Q: What does PBEsol give for Ag<sub>3</sub>Cu<sub>3</sub>Sn<sub>2</sub> in #6?
A: The lattice parameter along the a axis is 4.879 Å, the b is 4.433 Å and the lattice parameter c is 5.960 Å.

Q: What does HSE06@PBE give for a sheet of Al<sub>4</sub>Te<sub>2</sub>SeS (remark: doubtful)?
A: The electron affinity χ is 3.47 eV.

Q: What does PBEsol give for CuPt-ordered InSb<sub>0.5</sub>As<sub>0.5</sub>?
A: The average volume per atom is 31.4 Å^3/atom.

Q: What does r2SCAN give for GeC<sub>2</sub>Si<sub>3</sub>N<sub>8</sub> in #6?
A: The effective mass of electrons is 0.48 mₑ.

Task: estimate the r2SCAN result for vanadium on the tungsten site in WMoSe<sub>2</sub>Te<sub>2</sub> in #156 (1/4 substitution) (remark: doubtful: it includes the strain energy of another functional's geometry).
Answer: substitutional energy -0.62 eV

Q: What does PBE give for ordered Cd<sub>0.25</sub>Zn<sub>0.75</sub>O in #156?
A: The average volume per atom is 13.4 Å^3/atom.

Task: estimate the r²SCAN+D4 result for the (0 1 0) surface of ordered Cd<sub>0.75</sub>Zn<sub>0.25</sub>O in #12 (4.9-Å-thick slab).
Answer: specific surface energy 1.49 J/m^2

Task: estimate the TPSS result for the (10-10) surface of α-Na<sub>2</sub>MgPb (4.5-Å-thick slab).
Answer: electron affinity χ 2.46 eV

Task: estimate the r2SCAN result for a sheet of AsPTe<sub>3</sub>.
Answer: electron affinity χ 4.11 eV

Q: What does PBEsol give for the (11-20) surface of ordered Hg<sub>0.5</sub>Zn<sub>0.5</sub>Te in #160 (6.7-Å-thick slab)?
A: The ionization potential is 5.08 eV.

Task: estimate the PET-MAD-S 1.6 (machine-learned potential) result for ordered AlAs<sub>0.75</sub>P<sub>0.25</sub> in #215.
Answer: speed of sound (longitudinal, polycrystalline) 6.099 km s⁻¹, polycrystalline transverse sound velocity 3.510 km s⁻¹ and Θ<sub>D</sub> (elastic) 412.2 K

Q: What does PET-OMAD-S (machine-learned potential) give for the (0 0 1) surface of strontium disilicide in #212 (4.9-Å-thick slab)?
A: The specific surface energy is 0.83 J/m^2.